DFT results

When Ag segregated at the fcc Ir Σ5 (310)[001] symmetric tilt GB (Ir-site substitution, solute areal density 4.28 nm⁻²) is calculated with PBEsol + SOC + Landauer transport (remark: the same calculation in r2SCAN missed its lab check on pure metals' clean boundaries; the solute changed the boundary's structure; may not be converged), the increase in resistance-area product over the clean boundary is -0.006 fΩ m², the RA is 0.820 fΩ m², the mean electron reflection probability is 61.5 % and the Landauer conductance per unit area is 0.7502 ×10¹⁵ S/m².
We ran r²SCAN + Landauer transport on C impurity at the Σ19 (331)/[1-10] symmetric tilt boundary of fcc Cu (interstitial dopant, areal concentration 3.59×10¹⁸ m⁻²) (remark: this method missed its lab check on pure metals' clean boundaries; may not be converged) and found that its increase in resistance-area product over the clean boundary is 0.144 fΩ m², its RA is 0.398 fΩ m², its mean electron reflection probability is 31.5 % and its Landauer conductance per unit area is 0.7920 ×10¹⁵ S/m².